crystal  space group  method  calculated least direct gap [eV]  calculated band gap with spin-orbit coupling [eV]
CaInLiN2  P21/c, monoclinic  DFT-HSE06  2.06  2.06